HSE06 gives orthorhombic Sr2CaMgCl8 (space group No. 47) an energy relative to the Immm ordering of 11.19 meV/atom.

r2SCAN predicts that orthorhombic NaIn2Br3 (space group No. 71) (Imm2 ordered phase) has an energy relative to the Immm ordering of 0.000 meV/atom.

MACE-MPA-0 (machine-learned potential) predicts that monoclinic Li2RuO3 (space group No. 12) (C2-type order, 50% pairs of dissimilar atoms) (remark: doubtful: it relaxed to a cell whose proportions differ from the given one's by over 8%) has an energy relative to the Immm ordering of -18.30 meV/atom.

LDA gives monoclinic Cd2SnS3 (space group No. 15) (remark: doubtful: it includes the strain energy of another functional's geometry) an energy relative to the Immm ordering of -10.20 meV/atom.

rMS-RPBEl predicts that orthorhombic MoWTl2O8 (space group No. 47) (remark: doubtful: it includes the strain energy of another functional's geometry) has an energy relative to the Immm ordering of 7.204 meV/atom.

HSE06 gives orthorhombic MgZnLa2In2 (space group No. 67) (remark: doubtful: it includes the strain energy of another functional's geometry) an energy relative to the Immm ordering of 11.85 meV/atom.

LDA predicts that Ba2SrCaP2O (space group Cmme) (remark: doubtful: it includes the strain energy of another functional's geometry) has an energy relative to the Immm ordering of -8.205 meV/atom.

PBEsol gives monoclinic MgNi2O3 (space group No. 12) (remark: doubtful: two programs disagree under PBEsol) an energy relative to the Immm ordering of -60.13 meV/atom.

SevenNet-0 (machine-learned potential) predicts that orthorhombic Ba2SrO3 (space group No. 71) (Imm2 ordered phase) has an energy relative to the Immm ordering of 0.000 meV/atom.

HSE06 gives monoclinic CaMg2S3 (space group No. 15) an energy relative to the Immm ordering of -1.440 meV/atom.

HSE06 predicts that monoclinic AgGe2Te3 (space group No. 15) (remark: doubtful: it includes the strain energy of another functional's geometry) has an energy relative to the Immm ordering of 6.887 meV/atom.

rVV10 gives monoclinic Al3P2As (space group No. 12) (C2/m ordered phase) (remark: doubtful: it includes the strain energy of another functional's geometry) an energy relative to the Immm ordering of -0.924 meV/atom.

HSE03 gives Y2S2Se (space group Imm2) (remark: doubtful: it includes the strain energy of another functional's geometry) an energy relative to the Immm ordering of 32.64 meV/atom.

r2SCAN+D4 gives monoclinic BaSr2O3 (space group No. 12) an energy relative to the Immm ordering of -1.967 meV/atom.

HSE06 gives AlGaB4 (space group Fddd) (remark: doubtful: it includes the strain energy of another functional's geometry) an energy relative to the Immm ordering of 3.330 meV/atom.

HSE06 gives orthorhombic CaMg2CdTe3Se (space group No. 63) an energy relative to the Immm ordering of 1.182 meV/atom.

r2SCAN predicts that Lu2SSe2 (space group Imm2) has an energy relative to the Immm ordering of -9.305 meV/atom.

optPBE-vdW predicts that monoclinic SrCa2Te3 (space group No. 12) (C2/m ordered phase) has an energy relative to the Immm ordering of -2.693 meV/atom.

SCAN+rVV10 predicts that monoclinic Sc3Sb2Te (space group No. 12) (C2/m ordered phase) (remark: doubtful: it includes the strain energy of another functional's geometry) has an energy relative to the Immm ordering of 0.004 meV/atom.

LDA gives Sc3As2Se (space group C2/m) (C2/m order) (remark: doubtful: it includes the strain energy of another functional's geometry) an energy relative to the Immm ordering of 0.105 meV/atom.

TPSS predicts that orthorhombic Hf2SnGeO8 (space group No. 47) (remark: doubtful: it includes the strain energy of another functional's geometry) has an energy relative to the Immm ordering of 12.04 meV/atom.

RPA@r2SCAN gives monoclinic HfV2C2 (space group No. 5) an energy relative to the Immm ordering of 126.1 meV/atom.

optB88-vdW predicts that monoclinic Y3PS2 (space group No. 12) (C2/m ordered phase) (remark: doubtful: it includes the strain energy of another functional's geometry) has an energy relative to the Immm ordering of 0.606 meV/atom.

r2SCAN gives orthorhombic Ba3SrAu2O (space group No. 67) (remark: doubtful: it includes the strain energy of another functional's geometry) an energy relative to the Immm ordering of -2.445 meV/atom.